FeOs (No. 221) was studied in r2SCAN meta-GGA, where its B0 equals 279 GPa.